When Mg6In5Sb (magnesium indium antimonide) in P2/m is calculated with r²SCAN, the mean Bader charge on magnesium atoms is 1.43 e, the mean Bader charge on indium atoms is -1.37 e and the mean Bader charge on antimony atoms is -1.76 e.
When K6MnF12 in R-3 is calculated with r2SCAN+U, the E_f is -2.59 eV per atom.